Simulation summary

We ran r2SCAN shifted to the HSE06 gap+SOC on tetragonal cesium ytterbium bromide (Cs₂YbBr₄) in I4/mmm and found that its refractive index at long wavelengths is 1.69, its electronic permittivity is 2.86, its refractive index at 589 nm is 1.75, its birefringence at long wavelengths is 0.026, its birefringence at 589 nm is 0.053 and its onset of direct absorption at 1 per μm is 2.60 eV.

When monoclinic zinc platinum fluoride (ZnPtF₅) in C2/c is calculated with r2SCAN shifted to the HSE06 gap, the refractive index at long wavelengths is 1.95, the electronic permittivity is 3.81, the refractive index at 589 nm is 2.24, the birefringence at long wavelengths is 0.822, the birefringence at 589 nm is 1.423 and the onset of direct absorption at 1 per μm is 2.90 eV.

When KTlB2Br8 in R-3 is calculated with r2SCAN shifted to the HSE06 gap+SOC, the refractive index at long wavelengths is 1.87, the electronic permittivity is 3.49, the refractive index at 589 nm is 1.91, the birefringence at long wavelengths is 0.005, the birefringence at 589 nm is 0.007 and the Abbe number is 29.

We ran r2SCAN shifted to the HSE06 gap on orthorhombic radium strontium titanium oxide (Ra₂SrTi₃O₉) in Cmm2 and found that its refractive index at long wavelengths is 2.20, its electronic permittivity is 4.85, its refractive index at 589 nm is 2.28, its birefringence at long wavelengths is 0.062, its birefringence at 589 nm is 0.087 and its Abbe number is 21.

When monoclinic rubidium potassium mercury fluoride (RbK₂HgF₆) in P2₁/c is calculated with r2SCAN shifted to the HSE06 gap, the refractive index at long wavelengths is 1.57, the electronic permittivity is 2.45, the refractive index at 589 nm is 1.63, the birefringence at long wavelengths is 0.096, the birefringence at 589 nm is 0.119 and the onset of direct absorption at 1 per μm is 1.65 eV.

We ran r2SCAN shifted to the HSE06 gap on tetragonal lithium lanthanum actinium fluoride (Li₂LaAcF₈) in I4̄ and found that its refractive index at long wavelengths is 1.49, its electronic permittivity is 2.22, its refractive index at 589 nm is 1.50, its birefringence at long wavelengths is 0.018, its birefringence at 589 nm is 0.019 and its Abbe number is 100.

When triclinic C₁₁H₈Cl₂N₂O₂ in P1̄ is calculated with r2SCAN+rVV10 shifted to the HSE06 gap, the refractive index at long wavelengths is 1.78, the electronic permittivity is 3.16, the refractive index at 589 nm is 1.82, the birefringence at long wavelengths is 0.301, the birefringence at 589 nm is 0.337 and the Abbe number is 24.

When rhombohedral C3 Gd2 N6 in R3̄c is calculated with r2SCAN shifted to the HSE06 gap, the refractive index at long wavelengths is 1.87, the electronic permittivity is 3.51, the refractive index at 589 nm is 1.92, the birefringence at long wavelengths is 0.516, the birefringence at 589 nm is 0.565 and the Abbe number is 27.